Computed values

* IrO2 (space group P42/mnm), I trapped at a vacancy of Ir, I next to 6 O: r2SCAN+rVV10 on rescaled r2SCAN geometries (remark: not checked against measurements; the small cell strains the interstitial, raising its energy) interstitial I–vacancy binding energy without zero-point correction (positive = attractive) 8.68 eV, I–vacancy binding energy (relative to interstitial I, positive for attraction, with r2SCAN ZPE correction) 8.69 eV
* tantalum monocarbide (space group Fm-3m), I at a vacancy trap on the Ta sublattice, iodine with 6 C in its first coordination shell: r2SCAN+rVV10 on rescaled r2SCAN geometries (remark: not checked against measurements; the small cell strains the interstitial, raising its energy) interstitial I–vacancy binding energy without zero-point correction (positive = attractive) 7.56 eV, I–vacancy binding energy (relative to interstitial I, positive for attraction, with r2SCAN ZPE correction) 7.57 eV